Q: What does r2SCAN+rVV10 give for a full inhibitor layer of N,N-dimethylaniline (bound by PhNMe2 → C8H10N* + ½ H2) on clean (0001) facet of Ru (1.57 nm² cell, 1.9 molecules per nm²)?
A: The work function φ is 2.98 eV.

Task: estimate the rev-vdW-DF2 result for Mo(111) with an adlayer of N atoms (1.2 nm² cell).
Answer: φ (coverage 0.8 nm⁻²) 4.27 eV, mean Bader charge per adsorbate at 0.8 per nm² -1.29 e, φ (coverage 5.8 nm⁻²) 4.28 eV and mean Bader charge per adsorbate at 5.8 per nm² -1.31 e